DFT results

rev-vdW-DF2 run on (101)-oriented alpha-cristobalite SiO2 with 4.9 Q3 Si-OH surface sites per nm², band of the O-H stretch of hydrogen-bonded OH bonded to Si (the 3rd highest in wavenumber of 4 such; one mode per cell) at the reacting site before the step Si-O-H* + HfCl4 → Si-O-HfCl3* + HCl (earlier: SiCl4 binds at O-H and loses Cl as HCl, then H2O replaces the grafted group's Cl with OH, releasing HCl (three times)), cell covering 1.6 square nanometres (remark: not checked against measurements) finished: infrared intensity I_⊥ (per cell, field perpendicular to the surface plane) = 85 km/mol